Compound	Case	Functional	Remark	Forward barrier Ea,fwd, referenced to the adsorbed reactant [eV]
the reaction HCOOH* → COOH* + H* on Ru(10-15) precovered with 2.2 tmm per nm²	1.35 nm² cell, tmm: trimethylenemethane	rev-vdW-DF2	this method missed its lab check on clean surfaces' barriers; the layer rearranges into a lower form than its reference; an adsorbed state may be short-lived; the layer has a lower arrangement that the search missed; the barrier may be too high, as the path starts above the reactants' lowest state; counts from the reactant's rearranged layer; the top may be too high, as its layer is in a higher form than the reactant's; the search may have missed a lower arrangement of the layer	0.57
reaction Ir(EtCp)(chd)* → Ir(cyclo[CH2CHCHCHCHCH])(EtCp)* + H* on Ir(111) precovered with 3.7 NH per nm²	1.61 nm² cell, chd: 1,3-cyclohexadiene	optB88-vdW//rev-vdW-DF2	the same calculation in rev-vdW-DF2 missed its lab check on clean surfaces' barriers; the layer has a lower arrangement that the search missed; the search may have missed a lower arrangement of the layer	1.03